Ba2Mg4AgIn3 (P-4m2) by r2SCAN meta-GGA => principal EFG component Vzz at the Ba site -3.16 ×10²¹ V/m², EFG asymmetry parameter η at the Ba site 0.68, unsigned quadrupole coupling constant (QCC) of Ba 18.0 MHz, highest pure quadrupole resonance frequency of barium 9.68 MHz, principal EFG component Vzz at the Ag site 9.41 ×10²¹ V/m², EFG asymmetry parameter η at the Ag site 0.00
Ba12Pt5Au (C2/m) by r²SCAN+rVV10 => closest Ba–Pt contact distance 3.11 Å, closest Ba–Au contact distance 3.24 Å
Ba6PtAs2N (P21/c) by r²SCAN+rVV10 => unsigned quadrupole coupling constant (QCC) of N 0.500 MHz, highest pure quadrupole resonance frequency of nitrogen 0.484 MHz
Sc3Mn3Ge2Si (P-62m) by r2SCAN meta-GGA => mean Bader effective charge QB of Sc 1.52 e, mean Bader effective charge QB of Mn 0.15 e, mean Bader effective charge QB of Ge -1.78 e, mean Bader effective charge QB of Si -1.45 e
SrCdSn (P63mc) by r2SCAN meta-GGA => cell volume per atom 29 Å3/atom
Ti3VS6 (R-3) by r2SCAN meta-GGA => shear modulus 56.4 GPa, tensile modulus 133 GPa, Poisson's coefficient ν 0.18, calculated density 3.61 g cm⁻³, bulk modulus B 68.8 GPa, universal anisotropy factor AU 0.11
BaAl4 (I4/mmm) by r2SCAN meta-GGA => ε″ (interband, 0.5 eV) 23, ε″ (interband, 0.75 eV) 26, ε″ (interband, 1 eV) 23, ε″ (interband, 1.25 eV) 20, ε″ (interband, 1.5 eV) 24, ε″ (interband, 2 eV) 33
RhPd3Cu2 (P4/mmm) by r2SCAN meta-GGA => cell volume per atom 14 Å3/atom